## tetragonal Fe1 Mo4 Nb5(110) (space group P4/mmm, #123), 9.0 Å thick layer
HSE06 hybrid DFT results
net magnetic moment: 0.2 μB per atom

## Cd6ZnTe7 (space group R3m)
r2SCAN meta-GGA results
calculated widest gap near the Fermi level: 1.138 eV
calculated gap between filled and empty levels: 1.138 eV

## rhombohedral F3 K3 O3 W1 (space group R3, #146), V_K (q = 0) (site 2 of 3), cell size N_atoms = 30
vdW-DF-C09 results
remark: doubtful: the moment doesn't fit the electron count, so bands are partly filled on this k-mesh
calculated widest gap near the Fermi level: 4.558 eV
calculated gap between filled and empty levels: 0.000 eV
lab value: undoped F3 K3 O3 W1 (phase not stated): band gap = 4.3 eV (single crystal, inter-band transition energy)

## trigonal Al6 Au3 Co1(11-20) (space group P3m1, #156), 6.3 Å thick layer
r2SCAN meta-GGA results
work function: 4.7 eV

## Ga1 O2 V1, (11-20) film, ca. 8 Å thick, in the ordered crystal's own setting, outermost Ga sites occupied by In
r2SCAN meta-GGA results
remark: doubtful
spin polarisation near the Fermi level: 45.12 %
largest spin moment on one atom: 1.553 μB

## rhombohedral Cu1 Mg3 Y2 (space group R-3m, #166)
LDA+SOC results
density of states within about 0.4 eV of the Fermi level: 1.001 states/eV per atom

## rhombohedral Cd5 Se7 Zn2 (space group R3m, #160), Te_Se (site 3 of 7), substitution level 1/21
HSE06 hybrid DFT results
substitution energy: 0.3 eV

## trigonal Ga2 Mg1 Ni2 Y1(11-20) (space group P-3m1, #164), 6.2 Å thick layer
SevenNet-l3i5 (machine-learned potential) results
surface energy: 1.0 J/m²